## tetragonal NiCu<sub>4</sub> in I4/mmm, #139
DFT-r2SCAN results
theoretical E<sub>g</sub>: 0.00 eV
experimental value: Cu0.8Ni0.2 (alloy): band gap = 0 eV (metallic, no gap)

## orthorhombic CuAg in Pmma, #51
EAM (force field) results
bulk modulus K: 114 GPa

## orthorhombic Ba<sub>2</sub>Pd<sub>3</sub>O<sub>5</sub> in Cmmm, #65
DFT-HSE06 results
remark: doubtful
theoretical E<sub>g</sub>: 0.85 eV

## rhombohedral InGaSSe in R3m, #160, +0.8% (0001) biaxial strain
r2SCAN+D3(BJ) results
V/N: 25.6 Å3/atom